At the RPBE//r²SCAN+rVV10 level, the reaction Ir* + 2 Hacac(g) → Ir(acac)2(g) + H2(g) at the added Ir atom (originally bonded to 3 Ir) on Ir(111) with an adatom (1.59 nm² cell) (remark: not checked against measurements; its electronic state is in doubt) shows an overall energy of reaction per atom etched of 0.81 eV.
At the CCSD(T)//ωB97X-D3(BJ) level, the gas-phase dissociative electron attachment e⁻ + CFI3 → CI3 + F⁻ (remark: not checked against measurements) shows a reaction threshold energy from thermochemistry at 0 K of 0.81 eV.
At the r2SCAN level, an In atom (bonded to 5 O; 3.91 Å from the defect) at interstitial H (charge -1; as H on metal; nearest metals Zn at 1.7 Å, Zn at 1.7 Å, In at 2.7 Å, In at 3.0 Å and Zn at 3.0 Å) in a-InZnO (In:Zn = 1:5) (remark: such values missed their lab check, which had only other elements; a learned potential made the glass; usually not the lowest form at this charge) shows a quadrupole coupling constant C_Q of ¹¹⁵In of 102 MHz and an electric field gradient asymmetry parameter of 0.82.
According to HSE06-D3(BJ)//r²SCAN+rVV10, the reaction [C11H19O2]* + HfCl4 → Cl* + [C11H19O2]HfCl3* at a full inhibitor layer of 2,2,6,6-tetramethyl-3,5-heptanedione (enol) (bound by Hthd + OH* → C11H19O2* + H2O; 1.7 per nm²) on amorphous HfO2 with 6.7 OH per nm² (1.19 nm² cell) (remark: not checked against measurements; an unconfirmed saddle; one patch of a glass that a learned potential made) has a ΔE‡ relative to the separated reactants of -0.38 eV and an activation energy from the adsorbed state of 0.21 eV.
According to PBEsol, a Be substitutional (Be_Rh) in fcc elemental rhodium (remark: this method missed its lab check) has a ΔEf at a hydrostatic volume change ΔV/V0 = -1.5% of -103 meV, a ΔEf at a hydrostatic volume change ΔV/V0 = +1.5% of 93 meV, a ΔEf at -2% biaxial strain in the (111) plane of -243 meV, a ΔEf at +2% biaxial strain in the (111) plane of 147 meV, a strain-induced shift in formation energy, uniaxial stress along [100], ε = -1% of -31 meV and a strain-induced shift in formation energy, uniaxial stress along [100], ε = +1% of 20 meV.
According to ωB97M-V//ωB97X-D3(BJ), the gas-phase dissociation Cu(acac)(NCMe) → Cu(acac) + MeCN (NCMe: acetonitrile, acac: acetylacetonato) (remark: not checked against measurements) has a bond dissociation energy at 0 K of 1.10 eV.
According to PBEsol + Landauer transport, the (30-32) symmetric tilt grain boundary about the [1-210] axis in hcp Zr (remark: the same calculation in r2SCAN missed its lab check; a lower structure may exist; may depend on the cell's size) has an areal resistance of 2.19 fΩ m², a mean electron reflectivity of 53.7 % and a specific Landauer conductance (per unit area) of 0.2447 ×10¹⁵ S/m².
At the r²SCAN+rVV10 level, the reaction O-H* + AlEt3 → O-AlEt2* + C2H6 (AlEt3 = triethylaluminium) on a-SiO2 with a surface OH coverage of 4.1 per nm² (1.45 nm² periodic slab model) (remark: one patch of a glass that a learned potential made; the slab has a lower form) shows a dTS(H–C) of the bond formed in the reaction of 1.54 Å, a dTS(Al–O) of the bond formed in the reaction of 2.93 Å, a dTS(O–H) of the bond cleaved in the reaction of 1.13 Å, a dTS(Al–C) of the bond cleaved in the reaction of 2.09 Å, a lower bound on ν_imag of the transition state of 464 1/cm and a ZPE correction to the transition-state energy, relative to the separated reactants of -0.02 eV.
According to transition-state theory on RPBE//r²SCAN+rVV10, the reaction Ga(CH3)3(g) + H* → Ga(CH3)2* + CH4(g) (exchange with a surface group; the molecule's C atom bonds to the surface group's H atom, and the rest of the molecule stays on the surface) at a surface Ga atom on H-covered GaN(0001) surface (θ_H = 0.75 ML, cell area 1.05 nm²) (remark: not checked against measurements; other bonds change too) has a lg(r/s⁻¹) per free surface site, gas → TS, 1 Torr, 700 °C of -10.5, a lg(r/s⁻¹) per free surface site, gas → TS, 1 Torr, 900 °C of -8.6 and a lg(r/s⁻¹) per free surface site, gas → TS, 1 Torr, 1100 °C of -7.3.
At the LDA on r²SCAN+rVV10 geometries level, Mg in place of Zn at the 180° domain wall on (10-10) in wurtzite ZnO (the zigzag inversion boundary IDB*, charge 0, one defect per 101 Å² of wall) (remark: not checked against measurements) shows an E_bind (defect–wall, positive when attractive) of 0.013 eV and an energy difference between the two domains (absolute value) of 0.000 eV.
At the HSE06 on r²SCAN+rVV10 geometries level, zinc blende Al0.83Sc0.17N with Ga on 33.3% of the cation sites (stress-free, one quasi-random Al24Ga16Sc8N48 cell) (remark: not checked against measurements) shows an energy relative to the wurtzite-type (B4) structure of 61.9 meV per formula unit.
According to ωB97M-V/C-PCM//B3LYP-D4, the aqueous cleavage of the Si-Si bond of Si(OH)2-Si on an edge of a ten-atom cage cut from silicon and capped with H, as on a (100) face (a cluster model of silicon) by OH⁻ (3 further explicit waters, etchant at 1 mol/L, associative path) (remark: this method missed its lab check) has a ΔG of the reactant complex vs. separated reactants (25 °C) of -24.3 kJ mol⁻¹, a G_rel of the 1st TS (forming Si–O bond, 25 °C, zero at separated reactants) of 29.6 kJ mol⁻¹, a Gibbs energy change from the separated reactants to the first intermediate (adduct) at 25 °C of -4.2 kJ mol⁻¹, a ΔG(separated reactants → Int2) at 25 °C, with the bond cleaved and a new substituent on the central atom of -49.2 kJ mol⁻¹, a TS3 free energy referenced to the free reactants (H transfer, 25 °C) of -28.7 kJ mol⁻¹ and a ΔG(separated reactants → product complex) at 25 °C of -104.0 kJ mol⁻¹.